First-principles data

When the initial uptake of Mo(CO)6 with no inhibitor on bare Mo(110) versus amorphous Si3N4 with 4.3 F and 4.3 NH per nm² (P_prec = 10 Pa) is calculated with transition-state theory on r2SCAN+rVV10 (no better than guessing on published processes) (remark: this method missed its lab check on sticking probabilities; first steps on ideal surfaces, not a film's selectivity; one patch of a glass that a learned potential made; the slab has a lower form; this approach missed its lab check on selectivity; uptake on Mo(110) may be too high), the log10 of the uptake rate on Mo(110) over that on fluorinated Si3N4 (150 °C) is 13.8, the log10 of the uptake rate on Mo(110) over that on fluorinated Si3N4 (250 °C) is 11.9 and the log10 of the uptake rate on Mo(110) over that on fluorinated Si3N4 (350 °C) is 10.5.